Simulation summary

According to HSE06, a vacancy of O next to interstitial H in HfZrO4 (space group Pc) (on the O site with 2 Hf + 1 Zr neighbours at a mean 2.11 Å, net spin 0 μB at charge +3 and 1 μB at charge +2) (remark: one charge is never the lowest (negative U); the pair isn't bound at some charges; such energies were too low in their lab check) has a vertical PL energy, conduction band electron captured by the defect at q = +3 of 0.72 eV and a vertical absorption energy for exciting an electron from the defect at charge +2 to the conduction band of 3.08 eV.
At the rev-vdW-DF2 level, the reaction Ni(tmeda)Cl* + Al(C2H5)3Cl* → Ni(tmeda)(C2H5)Cl* + Al(C2H5)2Cl* on Al-terminated NiAl(100) (tmeda: tetramethylethylenediamine) (remark: this method puts whole depositions too far uphill; a bond is so stretched that an adsorbate may be little more than its pieces; a pose with a barely broken bond is lower) shows a surface reaction energy ΔE, each adsorbate in its own cell of 1.70 eV.
According to PBEsol on rescaled r²SCAN geometries, the Al-Ti complex formed by replacing two Mo atoms with one Al and one Ti in molybdenum (Mo) (space group Im-3m) (108-site supercell, 5.23 Å apart, on lattice sites 5.23 Å apart, sharing no host neighbours) (remark: the same calculation in r2SCAN missed its lab check on indium's pairs in Cu and Ag) has an E_bind (> 0 attractive, < 0 repulsive) of -0.008 eV.
According to HSE06, V_O + 2 H near the a-ZrO2/a-SiO2 interface (1.2 Å into the amorphous ZrO2 from interface 1) (remark: one site in one model) has a total spin moment in charge state 0 of 0.00 Bohr magnetons.
At the ωB97X-D3(BJ) level, the reactant complex of the gas-phase reaction Mo(CO)5 + Si(OH)3(Si(OH)3) → Mo(Si(OH)3)2(CO)5 (singlet; second reactant: a molecular model of an oxygen vacancy, which is an Si-Si bond; surface modeled: silica) shows a relative entropy at 298 K and 1 bar (vs. separated reactants) of -182.2 J/(mol K), a molybdenum–oxygen interatomic distance for the additional bond joining the reactants of 2.32 angstrom, a MBO of the extra Mo–O bond between the two reactants of 0.18 and a sum of Hirshfeld charges on the atoms of the first reactant of -0.13 e.
At the DD-r²SCAN level, an interstitial O atom (O_i) in wurtzite aluminum nitride (net spin 1 μB at charge -1 and 0 μB at charge -2, in a metastable form at charge -1) (remark: one charge is never the lowest (negative U); such values missed their lab check) shows a reorganisation energy λ for q = -1, starting at the q = -2 equilibrium geometry of 1.06 eV, a dimensionless Huang–Rhys coupling constant S for the defect relaxing in charge state -1 from its charge -2 geometry of 21, an effective harmonic phonon energy of the q = -1 potential energy curve in the -1/-2 configuration coordinate diagram of 44 meV, a reorganisation energy λ for q = -2, starting at the q = -1 equilibrium geometry of 1.74 eV, a dimensionless Huang–Rhys coupling constant S for the defect relaxing in charge state -2 from its charge -1 geometry of 35 and an effective harmonic phonon energy of the q = -2 potential energy curve in the -1/-2 configuration coordinate diagram of 47 meV.
According to PBEsol ΔSCF on r²SCAN+rVV10 geometries, a Cl atom (bonded to Ti of the surface; one of 2 alike) of reacted SnCl4 (split into Cl2Sn (on Si and Ti) and 2 × Cl (on Ti)) on clean C54 TiSi2(001) surface (coverage 0.64 per nm²) (remark: its lab check passed, but had no case like this; the thin slab distorts; the surface is metastable, as it has a lower form; other products may be lower) has a Cl 2p3/2 core-level binding energy relative to E_F (calibrated against one experimental peak) of 198.05 eV.
According to r2SCAN, barium-doped tetragonal HfO2 (space group P42/nmc) with Ba on 6.25% of its cation sites and compensating vacancies on 3.12% of its O sites (clamped to the polar phase's (111) plane at 0% biaxial strain, in its own lowest orientation, one quasi-random Hf30Ba2O62 cell) (remark: not checked against measurements; the tetragonal cell is distorted, and is tetragonal only on average) has a tr(ε_∞)/3 of 4.64.